1. Ag1 Pd5 Ti4 [P4/mmm, tetragonal]: r²SCAN maximum spin moment within an atomic sphere 0.65 μB
2. Ag3 F14 Zr2 [P-1, triclinic]: r²SCAN maximum spin moment within an atomic sphere 0.61 μB
3. Hf1 Mn1 Rh2 [P4/mmm, tetragonal]: r²SCAN maximum spin moment within an atomic sphere 4.14 μB
4. Sr2CrPt4Ga3 [P-4m2]: r²SCAN maximum spin moment within an atomic sphere 3.43 μB
5. Al4 Mn1 Ni3 [Pmmm, orthorhombic]: r²SCAN maximum spin moment within an atomic sphere 2.76 μB
6. ScTiGa2 [P4/mmm]: r²SCAN maximum spin moment within an atomic sphere 0.34 μB
7. Co3 Mg1 O14 P4 [P21/c, monoclinic]: r2SCAN+U maximum spin moment within an atomic sphere 2.61 μB, average spin splitting in the highest 1 eV of occupied states 0.014 eV, splitting between spin-up and spin-down bands averaged over the bottom 1 eV of empty states 0.002 eV, E(best non-AM order) − E(best AM order) 0.7 meV per magnetic atom
8. Np1 Si2 [I41/amd, tetragonal]: r²SCAN maximum spin moment within an atomic sphere 3.60 μB